{"compound": "ClF3(ads) on TiN(111) with oxygen termination (1 ML, next nitrogen sites) and an H:O ratio of 1:3 in the terminating layer, H being bound to O", "system": "coverage 1.08 per nm², reacted: split into Cl (on Ti), 2 × F (on Ti) and HF (with H from the surface, unbound), 3 Cl-F bonds opened", "method": "vdW-DF2", "remark": "an idealized termination", "shortest interfacial F-Ti bond, adsorbate F to substrate Ti [Å]": 1.81}
{"compound": "cubic Cu (copper)", "space_group": "Fm-3m", "system": "pair of substitutional W and P atoms on the Cu sublattice, cell with 108 lattice sites, actual separation 4.45 Å, nominal site separation 4.37 Å, 2 mutual host neighbours", "method": "RPBE on rescaled r2SCAN geometries", "remark": "the same calculation in r2SCAN missed its lab check on indium's pairs in Cu and Ag", "binding energy Eb (positive values indicate an attractive interaction) [eV]": 0.086}
{"compound": "gas-phase reaction Te(NEtMe)2 → TeH(NEtMe) + MeN=CHMe", "method": "PBE0-D3(BJ)", "remark": "not checked against measurements", "one-step activation enthalpy at 298 K [kJ/mol]": 179.4, "one-step activation entropy at 298 K and 1 bar [J/(mol K)]": 4}
{"compound": "gaseous Zr(OH)3", "system": "name: trihydroxozirconium", "method": "ωB97M-V//ωB97X-D3(BJ)", "ΔE for cation relaxation from the neutral equilibrium structure [eV]": -0.23, "anion energy change on optimisation from the neutral molecule's geometry [eV]": -0.07}
{"compound": "orthorhombic Re3B", "space_group": "Cmcm", "method": "r2SCAN+SOC", "remark": "not checked against measurements; the lattice has imaginary phonons at 295 K in one or more functionals", "combined area of the spin-up and spin-down Fermi surfaces [Å⁻²]": 29.6, "mean Fermi velocity vF [×10⁵ m/s]": 4.71, "electronic density of states at the Fermi energy, N(EF) [states/(eV atom)]": 0.579}
{"compound": "CCHCH(O)CHCC* + O* → CCHCH(O)CCC* + OH* on Ru(10-11)", "method": "harmonic transition-state theory on rev-vdW-DF2", "remark": "this method missed its lab check on barriers; the barrier may be too low, as DFT didn't follow the whole path", "common logarithm of the rate constant of the forward reaction in s⁻¹ per site, at 200 °C and unit coverages": -3.9, "common logarithm of the rate constant of the forward reaction in s⁻¹ per site, at 300 °C and unit coverages": -0.9, "common logarithm of the rate constant of the forward reaction in s⁻¹ per site, at 400 °C and unit coverages": 1.3, "300 °C reverse rate constant per site at unit coverages, log10(k/s⁻¹)": 5.9}
{"compound": "vacancy-compensated Ca-substituted B1-Al0.75Sc0.25N (dopant cation fraction 6.25%, 2.08% of N sites empty)", "system": "σ = 0, single SQS configuration, Al33Sc12Ca3N47", "method": "LDA", "remark": "not checked against measurements", "cell parameter a [Å]": 4.192}
{"compound": "the reaction cyclo[C(CH2CH3)CH2CH2CHCH]* → EtCpH* + H* on Al/Ir-terminated IrAl(110)", "system": "EtCpH: 1-ethylcyclopentadiene", "method": "r2SCAN+rVV10//rev-vdW-DF2", "remark": "the same calculation in rev-vdW-DF2 missed its lab check; the barrier may be too low, as DFT didn't follow the whole path", "activation barrier relative to the adsorbed reactant [eV]": 0.46}
{"compound": "hydroxylated (101) face of α-cristobalite (SiO2) bearing 4.9 Q³ silanols per nm²", "system": "etch step (*O)3Si(SH) + HF(g) → (*O)2SiF(SH) + *OH (HF breaking the Si-O back bond), 1.63 nm² supercell", "method": "HSE06-D3(BJ)//r2SCAN+rVV10 with a ωB97M-V cluster correction", "remark": "not checked against measurements", "reactant adsorption energy (negative if bound) [eV]": -0.53, "E_rxn (product minus isolated reactants) [eV]": 0.63}
{"compound": "bare W(110) slab", "system": "reaction [C11H19O2]* + HfCp(NMe2)3 → NMe2* + [C11H19O2]Hf(C5H5)(NMe2)2* (HfCp(NMe2)3 = (cyclopentadienyl)tris(dimethylamido)hafnium) at a full inhibitor layer of 2,2,6,6-tetramethyl-3,5-heptanedione (enol) (bound by Hthd → C11H19O2* + ½ H2; 1.3 per nm²), supercell area 1.48 nm², p_gas = 10 Pa", "method": "transition-state theory on r2SCAN+rVV10", "remark": "not checked against measurements; from a constrained structure, not a true saddle; the final products' energy is unknown; with estimated vibrations", "log10 of the site-normalized net reaction rate in s⁻¹ at 150 °C, with competing channels neglected": -69.5, "log10 of the site-normalized net reaction rate in s⁻¹ at 250 °C, with competing channels neglected": -57.6, "log10 of the site-normalized net reaction rate in s⁻¹ at 350 °C, with competing channels neglected": -49.5}
{"compound": "hydroxylated α-Al2O3(0001), with 15.3 bridging OH per nm²", "system": "surface O atom (bonded to 2 Al, and to Si of the adsorbate; accepting an H bond from O; 0.2 Å above the adsorbate-free surface's top heavy atom) beside the adsorbed product of the step O-H* + SiMe3Cl → O-SiMe3* + HCl, coverage 0.73 per nm²", "method": "r2SCAN on r2SCAN+rVV10 geometries", "remark": "the product may have lower forms", "atoms-in-molecules (AIM) charge on O in the ground state [e]": -1.64, "q_Bader(O) with the core hole (hole charge included) [e]": -0.94}
{"compound": "bulk crystalline AlF3", "space_group": "R-3c", "system": "etch reaction AlF3(s) + HI(g) → AlF2I(g) + HF(g)", "method": "r2SCAN+rVV10", "overall reaction energy per removed atom [eV]": 3.75}
{"compound": "orthorhombic antipolar ZrO2 (space group No. 61, Pbca) containing yttrium on 3.12% and niobium on 3.12% of its cation sites", "system": "σ = 0, single SQS configuration, Zr30YNbO64", "method": "HSE06 on r2SCAN+rVV10 geometries", "remark": "not checked against measurements", "energy difference from the polar Pca2_1 phase, E − E(Pca2_1) [meV per formula unit]": -7.1}
{"compound": "amorphous Ga2O3", "system": "O atom (bonded to 3 Ga; 3.93 Å from the defect) at an O vacancy (charge 0; the missing O was bonded to 3 Ga; nearest metals Ga at 1.4 Å, Ga at 1.6 Å, Ga at 2.1 Å, Ga at 3.0 Å and Ga at 3.4 Å)", "method": "r2SCAN", "remark": "such values missed their lab check; a learned potential made the glass", "¹⁷O QCC (C_Q) [MHz]": 4.19, "asymmetry parameter η of the electric field gradient tensor": 0.84}
{"compound": "ZnO:Al (P63mc, [Al] = 1.2×10²¹ cm⁻³, 2.78% of Zn sites)", "system": "neutral dopants in a periodic supercell, undoped r2SCAN lattice parameters, without SOC", "method": "HSE06 on r2SCAN geometries", "remark": "not checked against measurements", "dopant scattering strength for electrons 1.05 eV from the band edge at scattering vector 0.60 Å⁻¹, as rms matrix element times cell volume [eV Å³]": 22}
{"compound": "water-solvated WO2(OH)-OWO2OH", "system": "prior to attack on the bond marked by the dash", "method": "ωB97M-V/SMD//B3LYP-D4", "Wiberg index of the scissile W–O bond to the leaving group": 0.80, "IAO charge on the central W atom [e]": 2.16, "partial charge on the leaving oxygen from intrinsic atomic orbital analysis [e]": -0.81, "highest occupied orbital eigenvalue εH [eV]": -11.310, "LUMO energy level (E_LUMO, potentially a diffuse state) [eV]": 0.129}
{"compound": "Zn atom occupying the B lattice site of a freestanding h-BN single layer", "method": "HSE06", "remark": "such sites, shapes and spins missed their lab check", "μ_spin, net, at charge -1 [μ_B]": 0.0, "Zn–N bond length to the nearest neighbor (q = -1) [Å]": 1.84, "Bader charge of the Zn atom in charge state -1 [e]": 1.13}
{"compound": "an O vacancy with added H near the interface of amorphous Al2O3 on amorphous InGaZn4O7", "system": "0.4 Å into the amorphous Al2O3 from interface 2", "method": "HSE06", "remark": "one site in one model; a nearby site is lower; a lower state of another sort isn't counted; includes a wider rearrangement of the stack; an unsure charge correction; a lower structure may be missing; the passivant doesn't stay bonded at the defect; not checked against measurements", "passivation energy with respect to molecular H2 for EF at midgap of amorphous InGaZn4O7 (exothermic < 0) [eV]": -2.95}
{"compound": "porous methylated silica glass (SiCOH) containing two CH3 groups per three Si (modeled by Si27C18O45H54)", "system": "reaction Si-CH3 + H2O → Si-OH + CH4 of one molecule with one Si-CH3 bond, product geometry after breaking one typical 1.84 Å bond that joined the target Si (neighbors: 3 O, 1 C) to the leaving C (neighbors: 3 H, 1 Si, angles to this bond 111°, 111° and 112°)", "method": "r2SCAN+rVV10", "remark": "the glass is a bond-switching model", "distance between the attacked Si and the O of the molecule [Å]": 1.63}
{"compound": "amorphous InGaO_x (In/Ga = 1/5)", "system": "Ga atom (neighbours O at 1.86, 1.87 and 1.92 Å; H at 1.53 Å; nearest metal Ga at 2.94 Å; 1.53 Å from the defect) at interstitial H (charge -1; as H on metal; nearest metals Ga at 1.5 Å, Ga at 2.5 Å, In at 2.5 Å, Ga at 3.0 Å and Ga at 3.2 Å)", "method": "HSE06 ΔSCF on r2SCAN geometries", "remark": "not checked against measurements; a learned potential made the glass; usually not the lowest form at this charge; includes a lasting rearrangement of the glass; without the cell's charged background, about 0.2 eV higher per unit of positive charge", "Ga 2p XPS binding energy shift vs. the mean over Ga atoms in the defect-free film [eV]": -0.53}
{"compound": "cubic GaAs (gallium arsenide)", "space_group": "F-43m", "system": "compressed along the [110] axis, cell otherwise free to relax", "method": "r2SCAN", "transverse strain ε⊥ orthogonal to [001] and the load under an applied compressive strain of 12% [%]": 0.4, "transverse strain ε⊥ orthogonal to [001] and the load under an applied compressive strain of 14% [%]": 0.7}
{"compound": "Br⁻ + ReBr3⁺ ion-pair channel of gas-phase ReBr4 under electron impact", "method": "ωB97M-V//ωB97X-D3(BJ)", "remark": "not checked against measurements", "thermochemical threshold Eth(0 K) [eV]": 7.42}
{"compound": "amorphous InZnO_x (In/Zn = 1/3)", "system": "O atom (bonded to 3 In and 1 Zn; 2.71 Å from the defect) at interstitial H (charge -1; as H on metal; nearest metals Zn at 1.6 Å, Zn at 1.7 Å, In at 2.7 Å, Zn at 2.7 Å and In at 2.8 Å)", "method": "LAK on r2SCAN geometries", "remark": "such values missed their lab check; a learned potential made the glass; usually not the lowest form at this charge", "¹⁷O QCC (C_Q) [MHz]": 2.65}
{"compound": "Si (silicon)", "system": "complex formed by indium on a lattice site and a silicon interstitial, charge +1, C3v symmetry, atom: the defect's Si, with 1 In and 9 Si as neighbours", "method": "r2SCAN", "on-site force constant along the stiffest axis (all other atoms fixed) [eV/Å²]": 9.81, "second-largest eigenvalue of the single-atom Hessian (all other atoms frozen) [eV/Å²]": 5.19, "minimum principal value of the onsite force-constant tensor Φii (all other atoms clamped) [eV/Å²]": 5.17}
{"compound": "gas-phase reaction CH3C(O)OH + Si(OCH3)(OSiH3)3 → CH3OH + Si(OSiH3)3(OC(O)(CH3))", "system": "second reactant: a molecular model of a methoxy group; surface modeled: silica", "method": "r2SCAN-D4//ωB97X-D3(BJ)", "remark": "not checked against measurements", "heat of reaction ΔH at 298 K [kJ/mol]": 4.7}
{"compound": "amorphous InGaZnO4 quenched at 3 K/ps", "system": "In atom (bonded to 5 O at 2.02 to 2.26 Å) (the lower in coupling of 2 such), defect-free, melt-quenched sample 5", "method": "r2SCAN", "remark": "such values missed their lab check, which had only other elements; a learned potential made the glass; the sign means little, as η is near 1", "indium-115 quadrupolar coupling C_Q [MHz]": -72, "asymmetry parameter η of the electric field gradient tensor": 0.97}
{"compound": "fluorosilicate glass (SiOF) with 7% F (modelled as Si36F8O68)", "system": "reaction Si-F + H2 → Si-H + HF of one molecule with one Si-F bond, at one 1.59 Å bond picked for a low transition state, with the attacked Si bonded to F at 1.59, O at 1.60, O at 1.60 and O at 1.62 Å, and the leaving F to 1 Si", "method": "r2SCAN on r2SCAN+rVV10 geometries", "remark": "barely checked against measurements; the glass is a bond-switching model; probably about 0.2 eV too low, to judge by coupled cluster on molecules", "transition state energy ETS (referenced to the free gas and pristine glass) [eV]": 2.56, "Ea (from the molecule's lowest state next to the bond) [eV]": 2.60}
{"compound": "interstitial H near the interface of ZrO2/SiO2 on Si(001)", "system": "1.0 Å into the Si from interface 1, the upper (001) face of Si against SiO2, bonded to 2 Si at charge +1, bonded to 1 Zr at charge -1", "method": "HSE06", "remark": "one site in one model; a lower state of another sort isn't counted; its depth differs with its charge; this method missed its lab check", "effective electron correlation energy, U_eff, of the defect in charge state 0 [eV]": -1.94}
{"compound": "4H-silicon carbide", "system": "substitutional phosphorus on the silicon site, substitutional 2a site bonded to 4 C, mean bond length at the site 1.88 Å, atoms exchanged with the pure elemental phases", "method": "rev-vdW-DF2 with HSE06 band edges", "remark": "not checked against measurements", "formation energy for EF in the middle of the band gap [eV]": 0.87, "energetically most favorable charge state, Fermi level halfway between VBM and CBM [e]": 1}
{"compound": "Rb–Zr pair (neutral atoms, isolated)", "system": "lowest-lying state found, measured from the free-atom dissociation limit", "method": "scalar-relativistic ωB97M-V", "remark": "not checked against measurements", "interaction energy at a separation of 0.3 Å [eV]": 9299.6, "interaction energy at a separation of 0.35 Å [eV]": 6200.8, "interaction energy at a separation of 0.4 Å [eV]": 4337.7, "interaction energy at a separation of 0.45 Å [eV]": 3172.7, "interaction energy at a separation of 0.5 Å [eV]": 2285.9, "interaction energy at a separation of 0.6 Å [eV]": 1236.5}
{"compound": "Al2O3/In0.5Ga0.5As(001) stack (As-terminated substrate)", "system": "Al atom (bonded to 5 O at 1.74 to 2.19 Å; 3.9 Å into the amorphous Al2O3 from the interface) in a stack", "method": "HSE06", "remark": "one small model of the interface; the alloy is an ordered stand-in", "ground-state intrinsic atomic orbital charge q_IAO of Al [e]": 1.35}
{"compound": "Cl–Te pair (neutral atoms, isolated)", "system": "lowest electronic state identified", "method": "scalar-relativistic r2SCAN", "HOMO level at 2 Å separation [eV]": -5.00, "HOMO level at 2.2 Å separation [eV]": -5.38}